DFT results

We ran r²SCAN+rVV10 on Zr2Te3 [R-3] and found that its total magnetic moment per atom is 0.00 μ_B/atom.

When AcGaN2 [P212121] is calculated with r2SCAN, the volume is 15.4 Å³/atom.

We ran HSE06 on Cs2PbGe [I-4c2] and found that its computed electronic band gap is 1.21 eV.

We ran Boltzmann equation in PET-MAD, on a structure that the potential relaxed and DFT didn't on LiAl2TaO6 [R3] (temperature: 300, grain: 20) and found that its average lattice thermal conductivity at room temperature for a grain size of 20 nm (BTE, machine-learning potential) is 3.23 W/m-K.

When La2Y [P63/mmc] (spin-orbit: if heavy) is calculated with linear response in r²SCAN (remark: relaxed again to a volume 9% larger than its try's), the r2SCAN electron-phonon coupling constant λ including any spin-orbit correction is 2.59.

When the (511) surface of Cs4Al2O4(O2) [C2/m] is calculated with r2SCAN (remark: perhaps lowered by a distortion), the E_surf is 0.49 J/m^2.

When Re2SiO6 [P-31m] is calculated with r2SCAN, the shear elastic modulus is 213 GPa and the Young's modulus E is 528 GPa.

We ran phonons at Γ and the response to a field (r²SCAN) on ZnSbAs [P41212] (temperature: 600, bands: hse06, carriers: electrons, doping: 19) and found that its ε_s (AMSET input) is 12.6 and its effective polar optical phonon energy is 23 meV.

We ran Boltzmann equation in r²SCAN+U on WO2F [C2/c] (remark: without scattering by spins) and found that its r2SCAN+U Boltzmann-transport phonon thermal conductivity anisotropy factor (highest/lowest direction) at room temperature is 1.27, its smallest principal value of the lattice thermal conductivity tensor at room temperature from the Boltzmann transport equation with r²SCAN+U is 10.12 W/m-K and its κ_l,avg at room temperature from r²SCAN+U is 11.9 W/m-K.

When TlNbI3Br2Cl [P1] is calculated with r²SCAN+rVV10, the total magnetic moment per atom is 0.00 μ_B/atom.

We ran r²SCAN+rVV10 on ZnAlBiTe [P3m1] and found that its heat of formation is -0.23 eV per atom.

When Ga2Se5 [C2] (temperature: 900, bands: hse06, carriers: holes, doping: 19) is calculated with phonons at Γ and the response to a field (r²SCAN+rVV10), the ε_s (AMSET input) is 14.6 and the effective polar optical phonon energy is 25 meV.

When Cs6K4Pd3Pt2C10 [C2/m] is calculated with r2SCAN, the phonon mean-free-path at a normalised accumulated thermal conductivity of 0.5 at room temperature (Peierls–Boltzmann equation, r²SCAN) is 9.2 nm, the average LTC at room temperature excluding isotope scattering, from r2SCAN Boltzmann transport calculations is 3.31 W/m-K and the Γ_4ph/Γ_total of heat-carrying phonons at room temperature (r2SCAN, BTE) is 21.4 %.

When InAlSb2 [I-42d] is calculated with HSE06, the computed min. direct gap is 1.33 eV.

When an ordered WGe0.5Si1.5(001) slab [P4mm] is calculated with r2SCAN, the E_surf is 2.02 J/m^2.

When CsMgBr3 [Pm-3m] is calculated with r2SCAN, the volume is 31.3 Å³/atom.